When MoH2Cp2 adsorbed on Mo(321) precovered with 10.8 O per nm² (1.67 nm² cell) is calculated with rev-vdW-DF2 (remark: an adsorbate's ring lies on the surface, and has nearly left its metal; an adsorbed state may be short-lived; it may split as it lands), the d_min(Mo_ads-Mo_surf) is 2.60 Å, the shortest C–Mo bond length between adsorbate and surface is 2.13 Å, the shortest H–Mo bond length between adsorbate and surface is 1.90 Å, the max. C-C bond length (adsorbate) is 1.52 Å, the longest intra-adsorbate Mo-C bond length is 2.44 Å and the longest intra-adsorbate Mo-H bond length is 2.14 Å.